First-principles data

Compound & Symmetry & System & Method & Remark & Result \\
\hline
orthorhombic ZrPtSi2 & Pmn21 & biaxial ε_∥ = +3%, (001) plane & LDA & - & density of states within about 0.2 eV of the Fermi level 0.290 states/eV per atom; energy relative to the unstrained cell 25.24 meV/atom; mean in-plane stress, positive in tension 8.429 GPa \\
monoclinic Ti3IrSi4 & Pm & under uniaxial strain of -0.75% in the [100] direction & r2SCAN+D3(BJ)-ATM & - & density of states within about 0.2 eV of the Fermi level 0.505 states/eV per atom; energy relative to the unstrained cell 0.637 meV/atom; uniaxial stress, positive in tension -1.803 GPa \\
SrHfB4C4 & P4/m & - & r²SCAN & - & density of states within about 0.2 eV of the Fermi level 0.083 states/eV per atom \\
tetragonal Bi2Te & P4/nmm & - & PBE+D3(BJ) & - & density of states within about 0.2 eV of the Fermi level 0.596 states/eV per atom \\
rhombohedral PtCo3SiS2 & R-3m & P = 15 GPa & RPBE & - & density of states within about 0.2 eV of the Fermi level 0.878 states/eV per atom; spin polarisation near the Fermi level 10.96 %; largest spin moment on one atom 0.433 μB \\
PtNiGeSi & Pm & -1% biaxial strain in the (010) plane & GGA-PBE & - & density of states within about 0.2 eV of the Fermi level 0.354 states/eV per atom; energy relative to the unstrained cell 1.625 meV/atom; mean in-plane stress, positive in tension -1.791 GPa \\
tetragonal Pb2ZrNbO6 & I4mm & - & GGA-PBEsol & - & density of states within about 0.2 eV of the Fermi level 0.372 states/eV per atom \\
trigonal AlBNSb & P3m1 & - & LDA & doubtful & density of states within about 0.2 eV of the Fermi level 0.210 states/eV per atom \\